We ran DD-PBE0 on HSE06 geometries on a substitutional technetium impurity at the titanium site in rutile titania (charge +1, spin 1, about C2 symmetry, nucleus: Ti with 6 O at 1.93 to 1.99 Å, 3.58 Å from the atom with the most spin, mean of 2 alike) (remark: not checked against measurements) and found that its nuclear quadrupole coupling constant CQ of ⁴⁷Ti is -16.9 MHz.